Computed values

Within r2SCAN+rVV10, orthorhombic PdS2 (at 600 kelvin) is found to have a median speed (heat carriers along the worst direction) of 1.3 km/s and a median lifetime (heat carriers along the worst direction) of 28 ps.

Holes in InB3O6 [C2] was studied in HSE06 + SOC, where its highest power factor over relaxation time (300 K) equals 6.7 ×10¹⁰ W/(m K² s), its highest power factor over relaxation time (600 K) equals 13 ×10¹⁰ W/(m K² s) and its highest power factor over relaxation time (900 K) equals 17 ×10¹⁰ W/(m K² s).

Within r2SCAN+rVV10 and r2SCAN, rhombohedral BN is found to have an electron Frohlich coupling of 0.459, an electron polaron binding of 82 meV, an electron polaron mass of 0.56 m_e, a hole Frohlich coupling of 0.640, a hole polaron binding of 110 meV and a hole polaron mass of 1.1 m_e.

Within r²SCAN, NiGe3P4 [I-42m] (at 600 kelvin) is found to have a lattice thermal conductivity of 23 W/(m K), an isotopically pure lattice thermal conductivity of 24 W/(m K), a lattice thermal conductivity in 100 nm grains of 11 W/(m K), a lattice thermal diffusivity of 11 mm²/s, an isochoric heat capacity of 2.12 MJ/(m³ K) and a heat capacity weighted anharmonic linewidth percent of frequency of 1.2.